First-principles data

[r²SCAN] Ti₅Co₂ in C2/c, +1% [010] uniaxial strain: lattice constant a = 13.59 Å, b-axis length = 5.633 Å, c lattice constant = 5.593 Å, volumetric mass density = 5.549 g/cm^3, mean nearest-neighbour (NN) spacing = 2.331 Å, shortest Co–neighbor distance in the first coordination shell = 2.304 Å
[HSE12s] PbSn₄O₉ in C2: calculated lowest direct band-gap energy E_dir = 4.328 eV, mh* (harmonic average over directions) = 2.362 m₀
[HSE06+D3(BJ)] ZrTi2Se6 in C2/m, -2% biaxial strain in the (001) plane: calculated energy band gap = 0.0 eV
[GGA-PBEsol] Sr₂AuSb in Fm-3m: bulk modulus B0 = 43 GPa